Calculated properties

As hopping along Ge(for Si¹⁺)-O-Si⁴⁺ at a Si(111)/SiO2 interface, model A (across 35: Si-O-Si 151°) at -5.0% strain by PET-MAD (a learned potential) => formation energy (reference: atom in c-Si) 2.83 eV, reaction energy ΔE for the diffusion step 1.82 eV